First-principles data

* monoclinic HfO2 (space group P21/c), interstitial He, in the lowest form on its migration path: HSE06 (remark: not checked against measurements) lowest eigenvalue of the elastic dipole tensor in charge state 0 (positive for lattice expansion) 1.7 eV, P_2 (q = 0), elastic dipole tensor eigenvalue with P_1 ≤ P_2 ≤ P_3 (positive for expansion) 3.2 eV, largest principal value of the elastic dipole tensor in charge state 0 (positive for lattice expansion) 4.8 eV